Simulation summary

- reaction CH3OH* → CH3* + OH* on Ir(111) precovered with 2.5 Me-amd per nm², 1.61 nm² cell, Me-amd: N,N'-dimethylacetamidinate: rev-vdW-DF2 (remark: a lower path, on which other bonds change too, may exist) C-O distance in the transition state (breaking bond) 2.21 Å, magnitude of the transition state's imaginary frequency (rigid slab) 467 cm-1, net Bader charge on the adsorbate in the transition state -0.30 e, zero-point correction to the forward barrier -0.12 eV